| crystal | method | remark | refractive index (1550 nm) |
|---|---|---|---|
| a-Ge18Sb20Te62 | r2SCAN with HSE06's shift | a learned potential made the glass | 4.845 |
| a-Ge17Te35Se48 | r2SCAN with HSE06's shift | a learned potential made the glass | 3.294 |
| a-Ge43Si19Te38 | r2SCAN with HSE06's shift | a learned potential made the glass | 4.254 |
| amorphous Sb20Si13Te35Se32 | r2SCAN with HSE06's shift | a learned potential made the glass | 3.355 |
| a-Ge26Te49S25 | r2SCAN with HSE06's shift | a learned potential made the glass | 3.475 |
| amorphous Si35Te65 | r2SCAN with HSE06's shift | a learned potential made the glass | 2.967 |
| a-As25Te7Se44S24 | r2SCAN with HSE06's shift | a learned potential made the glass | 2.748 |
| a-Ge32Se47S21 | r2SCAN with HSE06's shift | a learned potential made the glass | 2.342 |
| a-As43Te30Se17S10 | r2SCAN with HSE06's shift | a learned potential made the glass | 3.631 |
| amorphous Ge40As21Se39 | r2SCAN with HSE06's shift | a learned potential made the glass | 3.692 |
| a-Ge25As40Se35 | r2SCAN with HSE06's shift | a learned potential made the glass | 3.376 |
| a-Ge20As50Te30 | r2SCAN with HSE06's shift | a learned potential made the glass | 4.332 |
| a-Ge40Se46S14 | r2SCAN with HSE06's shift | a learned potential made the glass | 2.707 |
| a-As50Sb5P7Se38 | r2SCAN with HSE06's shift | a learned potential made the glass | 3.360 |
| amorphous Ge21Si21Se31Te27 | r2SCAN with HSE06's shift | a learned potential made the glass | 2.926 |
| a-Si39Te61 | r2SCAN with HSE06's shift | a learned potential made the glass | 3.020 |
| amorphous Sn11In7S76Te6 | r2SCAN with HSE06's shift | a learned potential made the glass | 2.612 |
| amorphous As22Ga13Ag9Se56 | r2SCAN with HSE06's shift | a learned potential made the glass | 2.891 |
| a-Ge34Te36Se30 | r2SCAN with HSE06's shift | a learned potential made the glass | 3.703 |
| a-Ge32S68 | r2SCAN with HSE06's shift | a learned potential made the glass | 2.038 |
| a-Ge47Te37Se16 | r2SCAN with HSE06's shift | a learned potential made the glass | 4.325 |
| a-Si9As21Sb40Se30 | r2SCAN with HSE06's shift | a learned potential made the glass | 4.229 |
| amorphous Ge39Te54Se7 | r2SCAN with HSE06's shift | a learned potential made the glass | 4.466 |
| amorphous Ge27As26Te35S12 | r2SCAN with HSE06's shift | a learned potential made the glass | 3.805 |
| a-As50Sb14Se36 | r2SCAN with HSE06's shift | a learned potential made the glass | 3.479 |
| a-Ge19Se49S32 | r2SCAN with HSE06's shift | a learned potential made the glass | 2.293 |
| a-Ge20Te25Se55 | r2SCAN with HSE06's shift | a learned potential made the glass | 2.937 |
| amorphous Ge39Sb19Te22Se20 | r2SCAN with HSE06's shift | a learned potential made the glass | 4.595 |
| a-Ge6Se94 | r2SCAN with HSE06's shift | a learned potential made the glass | 2.602 |
| a-Ge10As40Te50 | r2SCAN with HSE06's shift | a learned potential made the glass | 4.193 |
| amorphous Sb44As22Te34 | r2SCAN with HSE06's shift | a learned potential made the glass | 5.525 |
| amorphous As21Se52Te27 | r2SCAN with HSE06's shift | a learned potential made the glass | 3.455 |